LaNb<sub>2</sub>N<sub>3</sub> (space group Immm, no. 71) by r²SCAN -> elastic constant (C44) 133 GPa, elastic constant (C55) 113 GPa, elastic constant (C66) 109 GPa
BaHgSe<sub>2</sub> (space group Pmc2<sub>1</sub>, no. 26) by r2SCAN+rVV10 -> elastic constant (C11) 64.3 GPa, elastic constant (C12) 26.1 GPa, elastic constant (C13) 23.0 GPa, elastic constant (C22) 55.0 GPa, elastic constant (C23) 29.9 GPa, elastic constant (C33) 56.7 GPa